Simulation summary

| Crystal | System | Method | Remark | Core-level C 1s binding energy (from the vacuum level of the adsorbate-free surface, calibrated to one measured line) [eV] |
|---|---|---|---|---|
| amorphous SiO2 with 4.1 Si-CH3 per nm² | C atom (in C2H6Ga; bonded to 3 H and Ga; one of 2 alike) of reacted GaMe3 (split into C2H6Ga (on O) and CH3 (on Si)), coverage 0.69 per nm² | PBEsol ΔSCF on r2SCAN+rVV10 geometries | its lab check passed, but had no case like this; one small patch, and a learned potential made the glass; other products may be lower | 289.44 |